Simulation summary

| Compound | Symmetry | Theory | Result |
|---|---|---|---|
| Sc5Zn4Al | P4/mmm | r²SCAN | ρλ along the worst axis 19.9 ×10⁻¹⁶ Ω m² |
| intermetallic MgIn₁₂Bi₃ | P4/mmm, tetragonal | r²SCAN | ρλ along the worst axis 15.1 ×10⁻¹⁶ Ω m² |
| intermetallic Ti₅Rh₄Ga | P4/mmm, tetragonal | r²SCAN | ρλ along the worst axis 19.2 ×10⁻¹⁶ Ω m²; current spin polarisation P -3 % |
| Ni₉AlSb₂ (nickel aluminum antimonide) | P4/mmm, tetragonal | r²SCAN | ρλ along the worst axis 39.5 ×10⁻¹⁶ Ω m² |
| LaIrPtAl2 | P4/nmm | r²SCAN | ρλ along the worst axis 21.9 ×10⁻¹⁶ Ω m² |
| Sc4Bi3Se | Cmmm | r²SCAN+rVV10 | ρλ along the worst axis 26.6 ×10⁻¹⁶ Ω m² |
| Sc₄Ni₂InSi₄ (scandium nickel indium silicide) | C2/m, monoclinic | r²SCAN | ρλ along the worst axis 57.8 ×10⁻¹⁶ Ω m² |
| intermetallic Ca₂Mg₅Ag₄ | Fmmm, orthorhombic | r²SCAN | ρλ along the worst axis 17.5 ×10⁻¹⁶ Ω m² |
| Ti₆AgSb₂ (titanium silver antimonide) | P-62m, hexagonal | r²SCAN | ρλ along the worst axis 56.4 ×10⁻¹⁶ Ω m² |
| intermetallic SrAu₃In₃ | Pmmn, orthorhombic | r²SCAN | ρλ along the worst axis 25.2 ×10⁻¹⁶ Ω m² |
| intermetallic Pd₃Au₃Zn₂ | P-62m, hexagonal | r²SCAN | ρλ along the worst axis 12.7 ×10⁻¹⁶ Ω m² |
| ZrGaAl | P-6m2 | r²SCAN | ρλ along the worst axis 32.5 ×10⁻¹⁶ Ω m² |